AlN (P63mc), recoiling N atom, wurtzite structure, bonded to 4 Al, 192-atom cell at 0 K by r²SCAN molecular dynamics (remark: not checked against measurements) → mean threshold displacement energy (for any lasting damage, over 6 random directions) 35.9 eV, lowest threshold displacement energy (for any lasting damage, of 12 directions tried) 15.0 eV, mean threshold displacement energy (for a Frenkel pair, not necessarily of the struck atom, over 6 random directions) 35.9 eV, lowest threshold displacement energy (for a Frenkel pair, not necessarily of the struck atom, of 12 directions tried) 15.0 eV
Si3N4 (silicon nitride), N primary knock-on atom (PKA), β-Si3N4 structure, off the threefold axes, bonded to 3 Si, 182-atom cell at 0 K by r²SCAN molecular dynamics (remark: not checked against measurements) → mean threshold displacement energy (for any lasting damage, over 6 random directions) 28.5 eV, lowest threshold displacement energy (for any lasting damage, of 12 directions tried) 16.4 eV, mean threshold displacement energy (for a Frenkel pair, not necessarily of the struck atom, over 6 random directions) 28.5 eV, lowest threshold displacement energy (for a Frenkel pair, not necessarily of the struck atom, of 12 directions tried) 16.4 eV